{"formula": "Al2Ga3B10P15", "sg": "P1, #1", "case": "two widely spaced dopants", "xc": "r²SCAN", "calculated largest spacing between adjacent energy levels near the Fermi level [eV]": 0.979, "calculated occupied-unoccupied gap [eV]": 0.979}